Simulation summary

Compound & Space group & Theory & Result \\
\hline
Cl6NpRb2Tl & P2_1/c & r2SCAN+U & closest Np–Cl contact distance 2.75 Å; closest Tl–Cl contact distance 3.15 Å; closest Rb–Cl contact distance 3.28 Å \\
GeO5RbU & C2/c & r2SCAN+U & rubidium electric field gradient (V_zz) 6.27 ×10²¹ V/m²; Rb quadrupolar asymmetry parameter η_Q 0.79; Rb quadrupolar coupling magnitude 20.2 MHz; frequency of the uppermost Rb NQR line 11.1 MHz; germanium electric field gradient (V_zz) -1.55 ×10²¹ V/m²; Ge quadrupolar asymmetry parameter η_Q 0.66 \\